First-principles data

ordered Ga₀.₂₅Al₀.₇₅Sb (space group Pmm2, orthorhombic) | PBEsol | density of states within about 0.2 eV of the Fermi level: 0.596 states/eV per atom
InGaAl2S6 (space group R3) | mBJ | calculated smallest direct gap: 2.542 eV